DD-r2SCAN predicts that the Au_Si–Sn_Si pair in elemental silicon-I (net spin 2 μB at charge +1 and 1 μB at charge 0) (remark: the spin is unsure; the carrier changes its orbital on the way; from an extrapolated curve; such barriers missed their lab check, and real ones can be far lower) has a ΔEb for hole capture, q = 0 (classical, from potential energy curves along the configuration coordinate) of 0.07 eV.

DFT (r2SCAN) predicts that a vanadium atom occupying a gallium lattice site in gallium(III) antimonide-I (net spin 2 μB at charge 0 and 3 μB at charge -1) (remark: one charge would lose its carrier to a band; such barriers missed their lab check, and real ones can be far lower) has an electron capture barrier Eb (classical, CCD, initial charge state q = 0) of 0.09 eV, a Marcus barrier height for electron trapping at the defect with charge 0 of 0.09 eV and a Marcus hole-capture barrier, q = -1 of 0.34 eV.

HISS predicts that N_O in rock-salt magnesia (net spin 1 μB at charge +2 and 2 μB at charge +1) (remark: one charge is never the lowest (negative U); a lower electronic state was found; one vibration describes it poorly; the carrier moves to other atoms on the way, and a lower barrier may exist; such barriers missed their lab check, and real ones can be far lower) has an electron capture barrier Eb (classical, CCD, initial charge state q = +2) of 0.33 eV.

HISS gives the Sr_Hf–Li_i pair in monoclinic hafnium dioxide [P21/c] (net spin 1 μB at charge 0 and 0 μB at charge -1, in a metastable form at charge -1) (remark: one charge is never the lowest (negative U); the host also self-traps holes; such barriers missed their lab check, and real ones can be far lower) a ΔEb for hole capture, q = -1 (classical, from potential energy curves along the configuration coordinate) of 0.00 eV and a Marcus hole-capture barrier, q = -1 of 0.01 eV.

DFT (r2SCAN) predicts that the Ge_Si–Na_i pair in low quartz (silicon dioxide) (net spin 1 μB at charge 0 and 0 μB at charge -1, in a metastable form at charge -1) (remark: one charge is never the lowest (negative U); such barriers missed their lab check, and real ones can be far lower) has an electron capture barrier Eb (classical, CCD, initial charge state q = 0) of 0.02 eV, a Marcus barrier height for electron trapping at the defect with charge 0 of 0.02 eV, a ΔEb for hole capture, q = -1 (classical, from potential energy curves along the configuration coordinate) of 1.76 eV and a Marcus hole-capture barrier, q = -1 of 1.19 eV.

DFT (r2SCAN) predicts that the Fe_Ga–v_Ga pair in wurtzite gallium(III) nitride (net spin 5 μB at charge -1 and 6 μB at charge -2) (remark: may be a broken-symmetry spin state; the spin is unsure; a lower electronic state was found; from an extrapolated curve; such barriers missed their lab check, and real ones can be far lower) has a ΔEb for hole capture, q = -2 (classical, from potential energy curves along the configuration coordinate) of 1.13 eV.

DD-r2SCAN predicts that As on Si's site next to P on C's site in 4H-SiC [P63mc] (on the hexagonal site of C and the quasi-cubic site of Si, net spin 1 μB at charge +1 and 0 μB at charge 0) (remark: one charge is never the lowest (negative U); the same atoms are lower as another defect; from an extrapolated curve; such barriers missed their lab check, and real ones can be far lower) has an electron capture barrier Eb (classical, CCD, initial charge state q = +1) of 0.05 eV.

DD-r2SCAN gives Cr_La in A-lanthanum(III) oxide (net spin 3 μB at charge 0 and 4 μB at charge -1) (remark: one vibration describes it poorly; the host also self-traps holes; from an extrapolated curve; such barriers missed their lab check, and real ones can be far lower) a ΔEb for hole capture, q = -1 (classical, from potential energy curves along the configuration coordinate) of 1.74 eV.